- Ni2InS3 [Pc]: r²SCAN Ni 3d partial density of states at the Fermi level per eV per Ni atom 0.41, In 5s partial density of states at the Fermi level per eV per In atom 0.005, In 5p partial density of states at the Fermi level per eV per In atom 0.022, S 3p partial density of states at the Fermi level per eV per S atom 0.077
- Ni13Zn3 [Amm2]: r²SCAN Ni 3d partial density of states at the Fermi level per eV per Ni atom 1.12, Zn 3d partial density of states at the Fermi level per eV per Zn atom 0.018
- Na5Co3F12 [P-62m]: r2SCAN+U Co 3d partial density of states at the Fermi level per eV per Co atom 2.75, F 2p partial density of states at the Fermi level per eV per F atom 0.11
- La8RuIr5 [I-4]: r²SCAN La 5d partial density of states at the Fermi level per eV per La atom 0.57, La 4f partial density of states at the Fermi level per eV per La atom 0.059, Ru 4d partial density of states at the Fermi level per eV per Ru atom 0.38, Ir 5d partial density of states at the Fermi level per eV per Ir atom 0.19